{"compound": "clean GaN(10-10)", "system": "C atom (in CH3Al; bonded to 3 H and Al) of reacted AlMe3 (split into CH3Al (on Ga and N) and 2 × CH3 (on Ga)), coverage 1.01 per nm²", "method": "r2SCAN ΔSCF on r2SCAN+rVV10 geometries", "remark": "not checked against measurements; other products may be lower", "chemical shift of the carbon 1s binding energy relative to carbon bound to 3 H and Al in vapour-phase trimethylaluminium [eV]": -0.25, "C 1s XPS binding energy shift due to initial-state effects, relative to C attached to 3 H and Al in trimethylaluminum (TMA) vapor [eV]": 1.08, "relaxation part of the C 1s core-level binding-energy shift relative to C with 3 H and Al neighbors in isolated gas-phase trimethylaluminum [eV]": -1.33}
{"compound": "α-cristobalite SiO2(101) surface with 4.9 single silanol groups per nm²", "system": "C atom (in C5H5Mn; bonded to H, 2 C and Mn; one of 5 alike) of the adsorbed product of the step O-H* + MnCp2 → O-Mn(C5H5)* + CpH, coverage 0.61 per nm²", "method": "r2SCAN ΔSCF on r2SCAN+rVV10 geometries", "remark": "not checked against measurements; the product may have lower forms", "C 1s CLS relative to C coordinated to 4 H in an isolated CH4 molecule [eV]": -1.13, "C 1s binding-energy shift excluding final-state relaxation, relative to C coordinated to 4 H in gaseous CH4 [eV]": 0.89, "electronic relaxation part of the carbon 1s XPS shift, referenced to C attached to 4 H in CH4 vapour [eV]": -2.02}
{"compound": "F/Si(100)-(2×1) (1 ML, one F per dimer atom)", "system": "C atom (in CH2O2; bonded to H and 2 O, and to Si of the surface) of reacted HCOOH (inserted into a surface Si-Si bond), coverage 0.85 per nm²", "method": "HSE06 ΔSCF on r2SCAN+rVV10 geometries", "remark": "not checked against measurements; other products may be lower", "ΔBE(C 1s) vs. C bonded to H and 2 O in HCOOH(g) [eV]": -2.33}
{"compound": "gaseous 3-hexyne", "system": "C atom (bonded to 2 C; one of 2 alike), isolated molecule", "method": "CCSD(T) with a fixed core hole on r2SCAN+rVV10 geometries", "C 1s CLS relative to C coordinated to 4 H in an isolated CH4 molecule [eV]": -0.91}